With HSE, we obtain for the (110) facet of M-type GdTaO₄ (No. 15) (9.6-Å-thick slab) an E_vac − E_VBM of 6.18 eV. Calculations on the (11-20) surface of Li2CaAg2P2 (R-3m) (10.6 Å film) with AM05 yield an E_vac − E_VBM of 3.97 eV. With r²SCAN, we obtain for the (010) facet of In₅PAsSb₃ (No. 44) (4.5-Å-thick slab) an E_vac − E_VBM of 4.97 eV. With r²SCAN+D3(BJ)-ATM, we obtain for the (010) facet of KCNSe (No. 14) (3.7-Å-thick slab) an E_vac − E_VBM of 5.50 eV.